When MoRu (C2/m, monoclinic) is calculated with r2SCAN meta-GGA, the atomic volume is 15 A^3/atom.

We ran r2SCAN meta-GGA on Ca3Ni2Zn9 (Immm, orthorhombic) and found that its atomic volume is 17 A^3/atom.

We ran r2SCAN meta-GGA on MoNi6Zn (P4/mmm, tetragonal) and found that its atomic volume is 11 A^3/atom.

We ran r²SCAN+rVV10 on Cs2NaRuCl6 (P-3m1) and found that its atomic volume is 28 A^3/atom.